Simulation summary

When a C atom (in C2H6Al; bonded to 3 H and Al; one of 2 alike) of the adsorbed product of the step O-H* + AlMe3 → O-AlMe2* + CH4 on dried amorphous SiO2 surface with strained, exposed Si and a free OH density of 1.4 nm⁻² (areal coverage of 0.69 per square nanometer) is calculated with HSE06 ΔSCF on r2SCAN+rVV10 geometries (remark: not checked against measurements; one small patch, and a learned potential made the glass; the surface is metastable, as it has a lower form; the product may have lower forms), the core-level C 1s binding-energy shift (relative to C bonded to 3 H and Al in gaseous AlMe3) is -0.78 eV. We ran DFT-LDA on (Mg, Ta) co-doped monoclinic Hf0.5Zr0.5O2 (P21/c) with 6.25% Mg and 12.5% Ta on the cation sites (unstressed, disorder represented by a single Hf13Zr13Ta4Mg2O64 quasirandom cell) and found that its mean static permittivity (at fixed strain) is 19.0, its lowest principal static permittivity (at fixed strain) is 15.6, its middle principal static permittivity (at fixed strain) is 19.7 and its highest principal static permittivity (at fixed strain) is 21.8.